Task: estimate the LAK on r2SCAN geometries result for a Zn atom (neighbours O at 1.95, 2.01, 2.06, 2.09 and 2.13 Å; nearest metal Ga at 2.97 Å; 4.4 Å from the defect) at interstitial H (charge 0; as H on metal; nearest metals Zn at 1.7 Å, Ga at 2.1 Å, Zn at 2.8 Å, Ga at 3.2 Å and In at 3.4 Å) in amorphous InGaZnO4 generated with a cooling rate of 3 K/ps (remark: a learned potential made the glass; the isotropic part lacks core polarization; this form is never the stable one in HSE06).
Answer: isotropic ⁶⁷Zn hyperfine coupling -0.9 MHz, principal ⁶⁷Zn hyperfine value (smallest in size) 1.3 MHz, principal ⁶⁷Zn hyperfine value (middle in size) -1.8 MHz and principal ⁶⁷Zn hyperfine value (largest in size) -2.2 MHz